Computed values

## ordered Hg0.5Mg0.5S (space group P3m1)
MACE-MPA-0 (machine-learned potential) results
remark: without LO-TO splitting
highest zone-center phonon frequency: 301 cm⁻¹

## Ir11Ni2Zn4C6 (space group Pmmm)
PBE results
lattice constant a: 2.739 Å
lattice constant b: 8.312 Å
lattice constant c: 12.37 Å

## Re3Te2Se2Br, sheet, isotropic in-plane strain of +0.5%
PBE results
ionization potential: 5.94 eV

## Be2TaVP2 (space group P-6m2)
MACE-MPA-0 (machine-learned potential) results
remark: doubtful: it relaxed to a cell whose proportions differ from the given one's by over 8%
formation energy: -0.33 eV per atom